DFT results

* sigma-5 (310)[001] symmetric tilt grain boundary in fcc Cu with Be impurity, one solute atom per 0.81 nm²: RPBE (remark: the same calculation in r2SCAN missed its lab check) ΔE_seg for the most stable segregation site, bulk Cu substitutional reference (negative = attractive) -0.51 eV